Simulation summary

* Fm-3m Au(111) on R-3m NiCl2(0001): r2SCAN+rVV10 shortest interatomic distance across the interface 3.26 angstrom, interfacial dipole shift 0.0394 eV
* Cmcm VB(001)/P4$_2$/nmc ZrO$_2$(100), fit 2: r2SCAN+rVV10 shortest interatomic distance across the interface 1.42 angstrom, interfacial dipole shift 1.26 eV
* Fm-3m NdS(100)/I-42m Cu$_2$CdSnTe$_4$(001): r2SCAN+rVV10 shortest interatomic distance across the interface 2.45 angstrom, interfacial dipole shift -2.60 eV
* I4$_1$/amd Sn(100)/P2$_1$/m HfSe$_3$(101), fit 3: r2SCAN+rVV10 shortest interatomic distance across the interface 2.65 angstrom, interfacial dipole shift -1.35 eV
* Fm-3m Ag(100)/Pm-3m Ca$_3$PN(100), fit 2: r2SCAN+rVV10 shortest interatomic distance across the interface 2.55 angstrom, interfacial dipole shift 1.15 eV
* Fm-3m Pd(100)/P6$_3$mc GaN(10-10): r2SCAN+rVV10 shortest interatomic distance across the interface 2.05 angstrom, interfacial dipole shift 0.132 eV
* Fm-3m Au(100)/Pbca ZnAs(001), fit 4: r2SCAN+rVV10 shortest interatomic distance across the interface 2.52 angstrom, interfacial dipole shift 0.577 eV
* Fm-3m VN(100)/Pna2$_1$ BiInO$_3$(010), fit 3: r2SCAN+rVV10 shortest interatomic distance across the interface 1.97 angstrom, interfacial dipole shift -0.557 eV
* Im-3m Nb(110)/I4$_1$/amd Mg$_2$NF(001), fit 4: r2SCAN+rVV10 shortest interatomic distance across the interface 2.15 angstrom, interfacial dipole shift 2.21 eV
* Fm-3m Au(100)/Fm-3m BaS(100): r2SCAN+rVV10 shortest interatomic distance across the interface 2.70 angstrom, interfacial dipole shift 2.31 eV
* Fm-3m NiSi2(110) on Pnma Ca3AsN(100): r2SCAN+rVV10 shortest interatomic distance across the interface 2.70 angstrom, interfacial dipole shift 2.55 eV
* I4/m Nb$_5$Se$_4$(110)/C2/m AlWO$_4$(20-1): r2SCAN+rVV10 shortest interatomic distance across the interface 2.06 angstrom, interfacial dipole shift -1.34 eV
* Pnma Co$_2$Si(100)/P2$_1$/m HfSe$_3$(10-1), fit 3: r2SCAN+rVV10 shortest interatomic distance across the interface 2.25 angstrom, interfacial dipole shift -1.24 eV
* Fm-3m Pt(100)/Pnnm PtO$_2$(110): r2SCAN+rVV10 shortest interatomic distance across the interface 1.98 angstrom, interfacial dipole shift -1.35 eV
* P6/mmm YSi$_2$(11-20)/Pmn2$_1$ Ag$_3$PS$_4$(100): r2SCAN+rVV10 shortest interatomic distance across the interface 2.50 angstrom, interfacial dipole shift -0.380 eV
* Fm-3m Cu(100)/P4$_2$/mmc PtS(101): r2SCAN+rVV10 shortest interatomic distance across the interface 2.17 angstrom, interfacial dipole shift -0.453 eV